Simulation summary

Calculations on RbAuF6 [No. 166] with hybrid DFT (HSE06) yield a mean atomic volume of 17.4 Å³ per atom. Calculations on orthorhombic strontium stannate [No. 62] (+3.6% shear strain between [001] and [010]) with rigid-ion Morse (force field) yield an energy difference ΔE with respect to the unstrained lattice of 4.833 meV atom⁻¹ and a shear stress σs of 3.209 GPa. With DFT-PBEsol, we obtain for In5AlAs4Sb2 [No. 25] an E_form of -0.16 eV per atom. With SG4, we obtain for PbSi4O9 [No. 5] a calculated band gap Eg of 3.56 eV. With PET-MAD-S 1.6 (machine-learned potential), we obtain for Zn5CdS2Se4 [No. 1] a bulk elastic modulus of 62 GPa. With hybrid DFT (HSE06), we obtain for MgMn2B2 [I4/mmm] (remark: doubtful: it relaxed to a cell whose proportions differ from the given one's by over 8%; without LO-TO splitting) a highest phonon wavenumber at q = 0 (without LO–TO splitting) of 647 1/cm. Calculations on Cd6HgS3Te4 [R3m] with PET-MAD-S 1.6 (machine-learned potential) yield a min. optical phonon freq. at Γ (imag. as negative) of 13.84 1/cm. With DFT (r2SCAN), we obtain for Rb2KRuF6 [Fm-3m] a mean atomic volume of 17.9 Å³ per atom. Calculations on Sn2ZnCdTe4 [No. 156] (-1% biaxial strain in the (0001) plane) with rev-vdW-DF2 yield a mean atomic volume of 34.5 Å³ per atom. Calculations on MgTl2Se4 [No. 111] with hybrid DFT (HSE06) yield a calculated min. direct gap of 1.090 eV and a directionally averaged hole effective mass (harmonic mean) of 0.306 m₀. Calculations on MoCo4Al5 [No. 123] with WC yield a DOS near EF (about ±0.2 eV) of 0.649 states/eV per atom. With DFT-PBEsol, we obtain for Hg2Zn5Te7 [No. 119] (remark: without LO-TO splitting) a highest phonon wavenumber at q = 0 (without LO–TO splitting) of 193 1/cm.